Simulation summary

[transition-state theory on r2SCAN+rVV10] Si(100)-(2×1), with one H on each dimer atom, etch step (*Si)Si(OH)3 + H2O(g) + NH3(g) → *SiH + NH3(g) + Si(OH)4(g) (H2O breaking the last Si-Si back bond, with NH3 as the proton's relay; once the site has reacted with 2 H2O), 1.18 nm² cell (remark: this method missed its lab check on barriers): log10 of the rate constant of crossing the barrier in s⁻¹ (from the adsorbed state, 25 °C) = 3.1, log10 of the rate constant of crossing the barrier in s⁻¹ (from the adsorbed state, 250 °C) = 6.7, log10 of the rate constant of crossing the barrier in s⁻¹ (from the adsorbed state, 600 °C) = 8.6